DFT results

1. NbRuB in Pmma, orthorhombic, r2SCAN-relaxed structure, b < c < a: PBEsol + Boltzmann transport with a constant relaxation time (remark: the same calculation in r2SCAN missed its lab check on Hall coefficients for a constant mean free path; a component's sign depends on the scattering that is assumed; so anisotropic that a polycrystal's value can lie far from the mean) ordinary weak-field Hall coefficient at 295 K (negative if electron-like) (field along a) 1.53 ×10⁻¹⁰ m³/C, ordinary weak-field Hall coefficient at 295 K (negative if electron-like) (field along b) -9.36 ×10⁻¹⁰ m³/C, ordinary weak-field Hall coefficient at 295 K (negative if electron-like) (field along c) -1.98 ×10⁻¹⁰ m³/C, ordinary weak-field Hall coefficient at 295 K (negative if electron-like) (averaged over directions) -3.27 ×10⁻¹⁰ m³/C
2. Nb₃Ga₂ in P4/mbm, tetragonal, at the r2SCAN equilibrium geometry: LAK + Boltzmann transport with a constant relaxation time (remark: the same calculation in r2SCAN missed its lab check on Hall coefficients for a constant mean free path; so anisotropic that a polycrystal's value can lie far from the mean) ordinary weak-field Hall coefficient at 295 K (negative if electron-like) (field along a) 4.04 ×10⁻¹⁰ m³/C, ordinary weak-field Hall coefficient at 295 K (negative if electron-like) (field along c) -1.28 ×10⁻¹⁰ m³/C, ordinary weak-field Hall coefficient at 295 K (negative if electron-like) (averaged over directions) 2.27 ×10⁻¹⁰ m³/C
3. rock-salt tin monoarsenide, at the r2SCAN equilibrium geometry: PBEsol + Boltzmann transport with a constant relaxation time (remark: the same calculation in r2SCAN missed its lab check on Hall coefficients for a constant mean free path) ordinary weak-field Hall coefficient at 295 K (negative if electron-like) -1.86 ×10⁻¹⁰ m³/C
4. Pd₅AlI₂ in I4/mmm, tetragonal, at the r2SCAN equilibrium geometry: PBEsol + Boltzmann transport with a constant mean free path (remark: the same calculation in r2SCAN missed its lab check; without dispersion, so weakly bound layers or chains may lie too far apart; so anisotropic that a polycrystal's value can lie far from the mean) ordinary weak-field Hall coefficient at 295 K (negative if electron-like) (field along a) -5.26 ×10⁻¹⁰ m³/C, ordinary weak-field Hall coefficient at 295 K (negative if electron-like) (field along c) -3.30 ×10⁻¹⁰ m³/C, ordinary weak-field Hall coefficient at 295 K (negative if electron-like) (averaged over directions) -4.60 ×10⁻¹⁰ m³/C
5. tetragonal pentatantalum trisilicide, at the r2SCAN equilibrium geometry: r2SCAN + Boltzmann transport with a constant relaxation time (remark: this method missed its lab check on Hall coefficients for a constant mean free path) ordinary weak-field Hall coefficient at 295 K (negative if electron-like) (field along a) -4.59 ×10⁻¹⁰ m³/C, ordinary weak-field Hall coefficient at 295 K (negative if electron-like) (field along c) -7.44 ×10⁻¹⁰ m³/C, ordinary weak-field Hall coefficient at 295 K (negative if electron-like) (averaged over directions) -5.54 ×10⁻¹⁰ m³/C
6. TiOsSi in Ima2, orthorhombic, r2SCAN cell and atomic positions, with b > a > c: HSE06 + Boltzmann transport with a constant mean free path (remark: the same calculation in r2SCAN missed its lab check; a component's sign depends on the scattering that is assumed; so anisotropic that a polycrystal's value can lie far from the mean) ordinary weak-field Hall coefficient at 295 K (negative if electron-like) (field along a) -2.93 ×10⁻¹⁰ m³/C, ordinary weak-field Hall coefficient at 295 K (negative if electron-like) (field along b) 11.1 ×10⁻¹⁰ m³/C, ordinary weak-field Hall coefficient at 295 K (negative if electron-like) (field along c) -11.3 ×10⁻¹⁰ m³/C, ordinary weak-field Hall coefficient at 295 K (negative if electron-like) (averaged over directions) -1.05 ×10⁻¹⁰ m³/C
7. CoPtO2 in R-3m: r2SCAN + Boltzmann transport with electron-phonon scattering (remark: this method missed its lab check on Hall coefficients for a constant mean free path; so anisotropic that a polycrystal's value can lie far from the mean; numerically unsure, as it hardly conducts in one direction; the functionals disagree on the Hall coefficient's sign) ordinary weak-field Hall coefficient at 295 K (negative if electron-like) (field along a) -11.6 ×10⁻¹⁰ m³/C, ordinary weak-field Hall coefficient at 295 K (negative if electron-like) (field along c) -1.80 ×10⁻¹⁰ m³/C, ordinary weak-field Hall coefficient at 295 K (negative if electron-like) (averaged over directions) -8.35 ×10⁻¹⁰ m³/C
8. BaPdAs in P6̄m2, hexagonal: PBEsol + Boltzmann transport with electron-phonon scattering (remark: the same calculation in r2SCAN missed its lab check on Hall coefficients for a constant mean free path; without dispersion, so weakly bound layers or chains may lie too far apart; so anisotropic that a polycrystal's value can lie far from the mean) ordinary weak-field Hall coefficient at 295 K (negative if electron-like) (field along a) 3.52 ×10⁻¹⁰ m³/C, ordinary weak-field Hall coefficient at 295 K (negative if electron-like) (field along c) 5.35 ×10⁻¹⁰ m³/C, ordinary weak-field Hall coefficient at 295 K (negative if electron-like) (averaged over directions) 4.13 ×10⁻¹⁰ m³/C, phonon-limited Hall mobility at 295 K (from the means over directions) 12 cm²/(V s)
9. ZrGeTe in P4/nmm, tetragonal, at the r2SCAN equilibrium geometry: r2SCAN + Boltzmann transport with a constant relaxation time (remark: this method missed its lab check on Hall coefficients for a constant mean free path; so anisotropic that a polycrystal's value can lie far from the mean) ordinary weak-field Hall coefficient at 295 K (negative if electron-like) (field along a) -7.76 ×10⁻¹⁰ m³/C, ordinary weak-field Hall coefficient at 295 K (negative if electron-like) (field along c) 2.15 ×10⁻¹⁰ m³/C, ordinary weak-field Hall coefficient at 295 K (negative if electron-like) (averaged over directions) -4.46 ×10⁻¹⁰ m³/C
10. Li₂Rh₃B₂ in Pbam, orthorhombic, r2SCAN cell and atomic positions, with b > a > c: r2SCAN + Boltzmann transport with a constant mean free path (remark: this method missed its lab check; the mean Hall coefficient's sign depends on the scattering that is assumed; the bands' parts of the mean Hall coefficient nearly cancel, so unequal scattering could change even its sign) ordinary weak-field Hall coefficient at 295 K (negative if electron-like) (field along a) 5.75 ×10⁻¹⁰ m³/C, ordinary weak-field Hall coefficient at 295 K (negative if electron-like) (field along b) 4.69 ×10⁻¹⁰ m³/C, ordinary weak-field Hall coefficient at 295 K (negative if electron-like) (field along c) -9.11 ×10⁻¹⁰ m³/C, ordinary weak-field Hall coefficient at 295 K (negative if electron-like) (averaged over directions) 0.444 ×10⁻¹⁰ m³/C
11. orthorhombic molybdenum nickel boride, crystal structure from r²SCAN, cell edges a, b, c in order of increasing length: PBEsol + Boltzmann transport with a constant mean free path (remark: the same calculation in r2SCAN missed its lab check) ordinary weak-field Hall coefficient at 295 K (negative if electron-like) (field along a) 3.20 ×10⁻¹⁰ m³/C, ordinary weak-field Hall coefficient at 295 K (negative if electron-like) (field along b) -5.04 ×10⁻¹⁰ m³/C, ordinary weak-field Hall coefficient at 295 K (negative if electron-like) (field along c) 2.66 ×10⁻¹⁰ m³/C, ordinary weak-field Hall coefficient at 295 K (negative if electron-like) (averaged over directions) 0.272 ×10⁻¹⁰ m³/C
12. W2B in I4/mcm, r2SCAN structure: LAK + Boltzmann transport with a constant relaxation time (remark: the same calculation in r2SCAN missed its lab check on Hall coefficients for a constant mean free path; the lattice has imaginary phonons at 295 K in one or more functionals) ordinary weak-field Hall coefficient at 295 K (negative if electron-like) (field along a) -3.31 ×10⁻¹⁰ m³/C, ordinary weak-field Hall coefficient at 295 K (negative if electron-like) (field along c) -2.85 ×10⁻¹⁰ m³/C, ordinary weak-field Hall coefficient at 295 K (negative if electron-like) (averaged over directions) -3.15 ×10⁻¹⁰ m³/C
13. LaPt in Cmcm, orthorhombic, a < c < b: RPBE + Boltzmann transport with electron-phonon scattering (remark: the same calculation in r2SCAN missed its lab check on Hall coefficients for a constant mean free path) ordinary weak-field Hall coefficient at 295 K (negative if electron-like) (field along a) -0.273 ×10⁻¹⁰ m³/C, ordinary weak-field Hall coefficient at 295 K (negative if electron-like) (field along b) -0.432 ×10⁻¹⁰ m³/C, ordinary weak-field Hall coefficient at 295 K (negative if electron-like) (field along c) -0.516 ×10⁻¹⁰ m³/C, ordinary weak-field Hall coefficient at 295 K (negative if electron-like) (averaged over directions) -0.407 ×10⁻¹⁰ m³/C, phonon-limited Hall mobility at 295 K (from the means over directions) 2.4 cm²/(V s)
14. YRhSi in Pnma, orthorhombic, DFT-r2SCAN optimised structure, b0 < a0 < c0: LAK + Boltzmann transport with a constant relaxation time (remark: the same calculation in r2SCAN missed its lab check on Hall coefficients for a constant mean free path) ordinary weak-field Hall coefficient at 295 K (negative if electron-like) (field along a) 1.67 ×10⁻¹⁰ m³/C, ordinary weak-field Hall coefficient at 295 K (negative if electron-like) (field along b) 2.14 ×10⁻¹⁰ m³/C, ordinary weak-field Hall coefficient at 295 K (negative if electron-like) (field along c) -3.37 ×10⁻¹⁰ m³/C, ordinary weak-field Hall coefficient at 295 K (negative if electron-like) (averaged over directions) 0.148 ×10⁻¹⁰ m³/C
15. ScRh3 in Pm-3m, r2SCAN structure: LAK + Boltzmann transport with a constant mean free path (remark: the same calculation in r2SCAN missed its lab check; the mean Hall coefficient's sign depends on the scattering that is assumed) ordinary weak-field Hall coefficient at 295 K (negative if electron-like) -0.217 ×10⁻¹⁰ m³/C
16. Y₃Pd₄ in R3̄, rhombohedral, at the r2SCAN equilibrium geometry: r2SCAN + spin-orbit coupling + Boltzmann transport with a constant mean free path (remark: the same calculation in r2SCAN missed its lab check; the mean Hall coefficient's sign depends on the scattering that is assumed) ordinary weak-field Hall coefficient at 295 K (negative if electron-like) (field along a) 0.218 ×10⁻¹⁰ m³/C, ordinary weak-field Hall coefficient at 295 K (negative if electron-like) (field along c) 1.74 ×10⁻¹⁰ m³/C, ordinary weak-field Hall coefficient at 295 K (negative if electron-like) (averaged over directions) 0.725 ×10⁻¹⁰ m³/C